Simulation summary

Compound & Space group & System & Method & Remark & Result \\
\hline
zircon-type hafnium(IV) silicate & - & Mn$_\text{i}$, dopant-favourable growth limit, μ_Mn − μ_Mn(elemental) = -0.03 eV & r2SCAN with HSE06 band edges & a lower state may be missing; an unsure finite-size correction; not checked against measurements & defect formation energy of the +4 charge state for E$_F$ at the valence band edge -7.32 eV; defect formation energy of the +3 charge state for E$_F$ at the valence band edge -6.23 eV \\
amorphous In-Ga-Zn oxide (In:Ga:Zn = 1:1:2) & - & O atom (bonded to 2 In and 2 Zn; 3.69 Å from the defect) at interstitial H (charge -1; as H on metal; nearest metals Ga at 1.7 Å, Zn at 1.8 Å, Zn at 2.3 Å, Ga at 2.4 Å and Ga at 3.5 Å) & DFT (r2SCAN) & not checked against measurements; a learned potential made the glass; usually not the lowest form at this charge; without the cell's charged background, about 0.2 eV higher per unit of positive charge; with the core hole its sign may differ & ΔE$_B$(O 1s, initial state) with respect to the pristine-film O average -0.35 eV; ΔE$_B$(O 1s, initial state) with respect to the same site in the defect-free cell -0.06 eV \\
In_Cd-doped wurtzite CdS (P63mc, 2.78% of Cd sites, 5.5×10²⁰ cm⁻³) & - & without spin-orbit coupling, r2SCAN+rVV10 cell size and shape kept as before doping, periodically spaced neutral dopants & TASK on r2SCAN geometries & not checked against measurements & unfolded spectral weight at the Fermi wave vector k$_F$ 59 %; In-projected weight of the band at E$_F$ 21 %; replaced-atom character of the undoped band at the Fermi surface 1.5 % \\
bare hexagonal La2O3(0001) & - & surface O atom (bonded to 4 La; 0.7 Å below the adsorbate-free surface's top heavy atom) beside reacted SiHMe3 (split into C3H9Si (on O) and H (on La)), coverage 0.83 per nm² & HSE06 ΔSCF on r2SCAN+rVV10 geometries & its lab check passed, but had no case like this; the substrate's O line converged slowly; other products may be lower; a little less sure, as it converged slowly & O 1s core-level shift with respect to the substrate line -0.01 eV \\
NiSi$_2$ (nickel disilicide) & Fm$\bar{3}$m, cubic & neutral v$_\text{Ni}$ & PBEsol on r2SCAN geometries & not checked against measurements & defect formation energy with the Ni chemical potential set to bulk Ni 2.41 eV \\
TiAl$_3$ (titanium trialuminide) & I4/mmm, tetragonal & bound Br–vacancy pair, with the vacancy on the Ti site,, 3 Ti and 9 Al around Br, with one Al hop giving V_Al + Al_Ti & DFT (r2SCAN) & - & QTAIM atomic charge q(Br) -1.01 e; volume of the Br atom's Bader basin 21.3 Å³ \\
BH2OC(CF3)(CHC(CF3)(O)) adsorbed on Rh(100) & - & - & detailed balance with unit sticking on r2SCAN+rVV10//rev-vdW-DF2 & the same calculation in rev-vdW-DF2 missed its lab check on binding energies; a lower, chelated state may have been missed; some starts fell apart, so it may be short-lived & log10(k$_d$/s⁻¹) for desorption at 200 °C -17.6; log10(k$_d$/s⁻¹) for desorption at 300 °C -11.3; log10(k$_d$/s⁻¹) for desorption at 400 °C -7.0 \\
bare (110)-oriented molybdenum surface & - & surface Mo atom (bonded to 10 Mo, and to O of the adsorbate; level with the adsorbate-free surface's top heavy atom) beside intact adsorbed 2,2,6,6-tetramethyl-3,5-heptanedione (enol), adsorbed at a surface density of 0.65 × 10¹⁴ per cm² & r2SCAN ΔSCF on r2SCAN+rVV10 geometries & its lab check passed, but had no case like this & Mo 3d5/2 BE (vs. E$_F$, one-point calibration to experiment) 227.77 eV; Mo 3d5/2 core-level shift with respect to the substrate line -0.12 eV; initial-state contribution to the Mo 3d5/2 core-level shift relative to the substrate peak -0.01 eV; final-state (screening) contribution to the Mo 3d5/2 binding energy shift from the substrate line -0.11 eV \\
wurtzite ZnS alloyed with Cd at 8.33% of the cation sites & - & zero stress, single Zn$_{44}$Cd$_4$S$_{48}$ SQS, homogeneous polarization switching via the nonpolar h-BN-like phase & r2SCAN+rVV10 & this method missed its lab check; real films switch at far lower fields & homogeneous-switching coercive field from the path's steepest slope, forward 33.0 MV/cm; intrinsic coercive field from max. dE/dP along the path, backward switching 33.1 MV/cm \\
M-phase (P21/c) ZrO$_2$ (001) film with 6 layers of metal ions and vacuum on both sides & - & 2×1 surface cell, unpassivated surfaces, 2 La_Zr and 1 V_O per 54 Å² supercell, dopants in the first (outermost) cation layer & LDA on r2SCAN+rVV10 geometries & not checked against measurements; includes a lasting rearrangement of the host & La dopant formation energy with hexagonal La$_2$O$_3$ as source and monoclinic ZrO$_2$ as sink -0.797 eV per La; Δ(E$_{vac}$,near − E$_{vac}$,far) on doping (faces near to and far from the dopants) -2.00 eV \\
the gas-phase addition MoO2Cl2 + GeH4 → Mo(GeH3O)(OH)Cl2 & - & - & CCSD(T)//ωB97X-D3(BJ) & not checked against measurements; its basis overbinds saddles with such heavy atoms, so the barrier is probably too low & activation enthalpy at 298 K relative to the separated reactants on the singlet surface 160.5 kJ/mol \\
a-InGaZnO (In:Ga:Zn = 2:3:1) & - & In atom (bonded to 6 O; 3.65 Å from the defect) at an O vacancy (charge 0; the missing O was bonded to 3 In; nearest metals In at 1.8 Å, In at 2.0 Å, In at 2.5 Å, Zn at 3.4 Å and Ga at 3.5 Å) & LAK on r2SCAN geometries & such values missed their lab check, which had only other elements; a learned potential made the glass & quadrupole coupling constant C_Q of ¹¹⁵In 122 MHz \\